{"formula": "bare TiN(100)", "case": "one impact of a neutral 25 eV Kr atom, incident along the normal, aimed at a point 0.1 Å from the highest Ti atom, on a line that passes 0.10 Å from Ti 0.2 Å below the top and 0.10 Å from N 2.2 Å below the top, slab at 0 K", "xc": "r²SCAN molecular dynamics", "remark": "one trajectory, not a mean", "greatest depth of the Kr (below the host's highest atom, negative above it) [Å]": -1.07, "closest approach of the projectile to any N atom [Å]": 2.45, "closest approach of the projectile to any Ti atom [Å]": 1.72, "greatest recoil energy of any of the slab's Ti atoms [eV]": 10.76, "greatest recoil energy of any of the slab's N atoms [eV]": 2.51}